InGa$_3$O$_6$ (space group #2), Ga-on-In antisite / r2SCAN, against HSE06's band edges / donor ionisation energy (E$_C$ − E$_D$) 2.99 eV / ionisation energy of the defect's deepest level with respect to the closer band edge 0.77 eV
HgGaSbTe (space group #160), interstitial Ag / a hydrogen-like model (on r2SCAN+rVV10's band mass) (remark: a hydrogen-like estimate) / donor ionisation energy (E$_C$ − E$_D$) 0.00 eV / ionisation energy of the defect's deepest level with respect to the closer band edge 0.00 eV
zinc-blende GaN (space group F-43m), interstitial Co / r2SCAN, against HSE06's band edges / donor ionisation energy (E$_C$ − E$_D$) 0.07 eV / ionisation energy of the defect's deepest level with respect to the closer band edge 1.40 eV
MgCd$_3$Te$_4$ (space group #215), interstitial Na / a hydrogen-like model (on r2SCAN+rVV10's band mass) (remark: a hydrogen-like estimate) / donor ionisation energy (E$_C$ − E$_D$) 0.02 eV / ionisation energy of the defect's deepest level with respect to the closer band edge 0.02 eV
tin disulfide (space group #227), interstitial Ni / r2SCAN, against HSE06's band edges / donor ionisation energy (E$_C$ − E$_D$) 0.33 eV / ionisation energy of the defect's deepest level with respect to the closer band edge 0.92 eV
Hg$_3$ZnS$_4$ (space group #215), interstitial K / a hydrogen-like model (on r2SCAN+rVV10's band mass) (remark: a hydrogen-like estimate) / donor ionisation energy (E$_C$ − E$_D$) 0.00 eV / ionisation energy of the defect's deepest level with respect to the closer band edge 0.00 eV
Ba$_2$Bi$_2$O$_5$ (space group #14), interstitial Cl / r2SCAN, against HSE06's band edges / donor ionisation energy (E$_C$ − E$_D$) 1.60 eV / defect acceptor level above the valence band edge 1.48 eV / ionisation energy of the defect's deepest level with respect to the closer band edge 1.45 eV
ZnIn$_2$SnO$_6$ (space group #146), substitutional Cu impurity at the In site / r2SCAN, against HSE06's band edges / donor ionisation energy (E$_C$ − E$_D$) 2.11 eV / defect acceptor level above the valence band edge 2.43 eV / ionisation energy of the defect's deepest level with respect to the closer band edge 0.86 eV